Calculated properties

m-ZrO₂, nearest-neighbor Sc(Zr)–Y(Zr) pair, defect charge -1, electron spin 1/2, point symmetry ~C1 / r2SCAN on HSE06 geometries (remark: this charge is never the stable one) / spin population summed over all O atoms: 1.04 electrons / spin population summed over all Sc atoms: -0.01 electrons / spin population summed over all Y atoms: -0.01 electrons / spin population summed over all Zr atoms: -0.03 electrons
rutile TiO₂, Pt(Ti), Q = +2, S = 1, ~C1 / hybrid DFT (HSE06) / spin population summed over all O atoms: 1.64 electrons / spin population summed over all Pt atoms: 0.45 electrons / spin population summed over all Ti atoms: -0.09 electrons
B4 ZnO, substitutional vanadium impurity at the Zn site, +1 charge state, spin-1, near-C_3v symmetry / PBEsol on HSE06 geometries / spin population summed over all O atoms: 0.20 electrons / spin population summed over all V atoms: 1.67 electrons / spin population summed over all Zn atoms: 0.13 electrons
zircon-type ZrSiO₄, Y(Zr), defect charge 0, electron spin 1/2, point symmetry ~C1 / hybrid DFT (HSE06) (remark: the defect's images may have set the spin's place) / spin population summed over all O atoms: 1.03 electrons / spin population summed over all Si atoms: -0.01 electrons / spin population summed over all Y atoms: 0.00 electrons / spin population summed over all Zr atoms: -0.02 electrons
C-type Y₂O₃, Sn(Y), q = -2, S = 1/2, 6-fold coordinated Y site with a mean O–Y distance of 2.28 Å, approximate C3 symmetry / PBEsol on HSE06 geometries (remark: this charge is never the stable one) / spin population summed over all O atoms: 0.39 electrons / spin population summed over all Sn atoms: 0.38 electrons / spin population summed over all Y atoms: 0.23 electrons